Calculations on Eu2Pd2In (C2/c) with r2SCAN meta-GGA yield a bulk modulus of 63 GPa.

Calculations on Y3AuZn (Cmcm) with r2SCAN meta-GGA yield a bulk modulus of 66 GPa.

Calculations on MgZn2WN4 (I-42m) with r2SCAN meta-GGA yield a bulk modulus of 151 GPa.

With r2SCAN meta-GGA, we obtain for Y4CuS2 (Cmcm) a bulk modulus of 76 GPa.

Calculations on CaScSb (I4/mmm) with r2SCAN+rVV10 yield a bulk modulus of 54 GPa.

Calculations on Ba2BSe4 (P2_1/m) with r2SCAN+rVV10 yield a bulk modulus of 31 GPa.

With r2SCAN meta-GGA, we obtain for LaAg5Al7 (Imm2) a bulk modulus of 98 GPa.

With r2SCAN meta-GGA, we obtain for Ti6SiC4 (Cmcm) a bulk modulus of 205 GPa.

With r2SCAN meta-GGA, we obtain for NbFe8Al3 (P3m1) a bulk modulus of 137 GPa.

Calculations on CoAu3Al6 (P3m1) with r2SCAN meta-GGA yield a bulk modulus of 129 GPa.

Calculations on Ti12In3Ga (P4/mmm) with r2SCAN meta-GGA yield a bulk modulus of 102 GPa.

With r2SCAN meta-GGA, we obtain for Cu3HfSe4 (P-43m) a bulk modulus of 33 GPa.

With r2SCAN+rVV10, we obtain for C3H6O2 (P2_1/c) a bulk modulus of 12 GPa.

Calculations on La6P2Te3Se (C2/m) with r2SCAN+rVV10 yield a bulk modulus of 68 GPa.

Calculations on V6FeSi (Pm-3) with r2SCAN meta-GGA yield a bulk modulus of 192 GPa.

Calculations on Sr2Ca3Rh2 (C2/m) with r2SCAN meta-GGA yield a bulk modulus of 30 GPa.

With r2SCAN meta-GGA, we obtain for Nb4Co4Si7 (I4/mmm) a bulk modulus of 227 GPa.

With r2SCAN+rVV10, we obtain for YInSe2 (R3m) a bulk modulus of 41 GPa.

Calculations on Ca2CoSi2 (C2/m) with r2SCAN meta-GGA yield a bulk modulus of 59 GPa.

With r2SCAN meta-GGA, we obtain for ZrRhIn2 (I4/mmm) a bulk modulus of 112 GPa.

With r2SCAN meta-GGA, we obtain for BiInO4 (P2/c) a bulk modulus of 146 GPa.

With r2SCAN meta-GGA, we obtain for VPt3Zn2 (P4/mmm) a bulk modulus of 201 GPa.

With r2SCAN meta-GGA, we obtain for LaSeS (P21/c) a bulk modulus of 70 GPa.

Calculations on Ti3Ni4Al2 (P-3m1) with r2SCAN meta-GGA yield a bulk modulus of 165 GPa.

Calculations on Sc2AgAl3 (Fmmm) with r2SCAN meta-GGA yield a bulk modulus of 90 GPa.

Calculations on Ca2Fe2CP2 (C2/m) with r2SCAN meta-GGA yield a bulk modulus of 73 GPa.

With r2SCAN+rVV10, we obtain for Hg3Ta2(SO4)F10 (Fdd2) a bulk modulus of 30 GPa.

Calculations on Ca3Ga4Si2 (C2/m) with r2SCAN meta-GGA yield a bulk modulus of 60 GPa.

Calculations on BaIrSn2 (Cmcm) with r2SCAN meta-GGA yield a bulk modulus of 65 GPa.

Calculations on Zn2SnSe4 (I-4) with r2SCAN+rVV10 yield a bulk modulus of 43 GPa.

Calculations on NiC2O4 (P2_1/c) with r2SCAN+U yield a bulk modulus of 69 GPa.

With r2SCAN+U, we obtain for alpha-NaMnO2 (C2/m) a bulk modulus of 105 GPa.